Calculated properties

compound	space group	functional	result
Sr2CoZrO6	Fm-3m	r2SCAN+U	net magnetic moment 0.00 μB/atom
Ba2Pt3Ga5	Ibam	DFT (r2SCAN)	mean Bader charge (Ba) 1.26 e; mean Bader charge (Pt) -1.19 e; mean Bader charge (Ga) 0.21 e
Ca2GeSe3	Immm	r2SCAN+rVV10	field gradient Vzz (Ca) -0.48 ×10²¹ V/m²; field gradient's asymmetry (Ca) 0.32; quadrupole coupling size (Ca) 0.477 MHz; highest NQR line (Ca) 0.101 MHz; field gradient Vzz (Ge) -0.95 ×10²¹ V/m²; field gradient's asymmetry (Ge) 0.70
LaAcIn2Se4	P2/m	r2SCAN+rVV10	calculated band gap 1.26 eV
LaRhGa4Ge2	P4/mmm	DFT (r2SCAN)	states at the Fermi level per eV per atom of its element (La 5d) 0.29; states at the Fermi level per eV per atom of its element (La 4f) 0.17; states at the Fermi level per eV per atom of its element (Rh 4d) 0.13; states at the Fermi level per eV per atom of its element (Ga 4s) 0.081; states at the Fermi level per eV per atom of its element (Ga 4p) 0.22; states at the Fermi level per eV per atom of its element (Ge 4s) 0.032
ordered Zr0.5Ti0.5S2	C2/m	r2SCAN+rVV10	bulk modulus 40 GPa
Tl3UPu2Te6	C2/m	r2SCAN+rVV10	calculated least direct gap 0.07 eV; calculated band gap with spin-orbit coupling 0.00 eV
CaLa2HfAs4	P2/m	r2SCAN+rVV10	resistivity times mean free path along worst axis 105 ×10⁻¹⁶ Ω m²
Ba2SrBiO6	P21/c	DFT (r2SCAN)	electrons per atom (filled shells, Ba 5p) 5.9; band centre from the Fermi level (filled shells, Ba 5p) -10.41 eV; electrons per atom (filled shells, Bi 6s) 0.9; band centre from the Fermi level (filled shells, Bi 6s) -7.80 eV; electrons per atom (filled shells, Bi 6p) 1.1; band centre from the Fermi level (filled shells, Bi 6p) -3.20 eV
CaBiRuO6	P-31c	DFT (r2SCAN)	energy above hull 30 meV/atom; cohesive energy 4.64 eV/atom; density 6.01 g/cm³; formation energy with spin-orbit coupling -1.513 eV/atom
Ca6ZnIn3	P21/m	DFT (r2SCAN)	electrons per atom (filled shells, Zn 3d) 10; band centre from the Fermi level (filled shells, Zn 3d) -7.19 eV; electrons per atom (filled shells, In 5s) 1.6; band centre from the Fermi level (filled shells, In 5s) -5.29 eV; electrons per atom (filled shells, In 5p) 3.2; band centre from the Fermi level (filled shells, In 5p) -1.47 eV
La4Te2S3	Cmce	r2SCAN+rVV10	formation energy -2.19 eV/atom
Na3DyEr2S6	C2/m	DFT (r2SCAN)	formation energy -2.15 eV/atom
Mg14HfSb	Amm2	DFT (r2SCAN)	calculated band gap with spin-orbit coupling 0.00 eV
Zr6GaBi	Pm-3	DFT (r2SCAN)	colour CIELAB (L*) 80; colour CIELAB (a*) -2; colour CIELAB (b*) 6; colour CIELAB (C*) 6
K2Yb2BiP	P4mm	r2SCAN+rVV10	energy above hull 132 meV/atom; cohesive energy 2.92 eV/atom; density 5.33 g/cm³; formation energy with spin-orbit coupling -0.827 eV/atom
C2H12Cl4N6Zn	P-1	r2SCAN+rVV10	nearest neighbours (N–H) 1.01 Å; nearest neighbours (C–N) 1.33 Å; nearest neighbours (Zn–Cl) 2.25 Å
KZnGaBr4	P21/m	hybrid DFT (HSE06)	calculated least direct gap 4.53 eV; calculated band gap with spin-orbit coupling 4.31 eV
Ag4Cl3F	Pmmn	r2SCAN + SOC	valence spin splitting 0.00 meV; valence spin splitting coefficient α 0.00 eV Å; conduction spin splitting 0.00 meV; conduction spin splitting coefficient α 0.00 eV Å
SrPd5Bi2	Immm	DFT (r2SCAN)	calculated band gap with spin-orbit coupling 0.00 eV
cubic HfP2O7	Pa-3	DFT (r2SCAN)	gap slope with pressure 48.5 meV/GPa; calculated gap slope with log volume -6.92 eV; calculated least direct gap slope with log volume -6.79 eV; hydrostatic bulk modulus 143 GPa
Ag3PbBr2F6	C2/m	DFT (r2SCAN)	formation energy -1.37 eV/atom
Sr2MgAg	P4/mmm	DFT (r2SCAN)	resistivity times mean free path along worst axis 16.1 ×10⁻¹⁶ Ω m²
Sc3Mg3Pd2Au	P-62m	DFT (r2SCAN)	reflectance (450 nm) 52 %; reflectance (550 nm) 58 %; reflectance (633 nm) 67 %; reflectance (650 nm) 68 %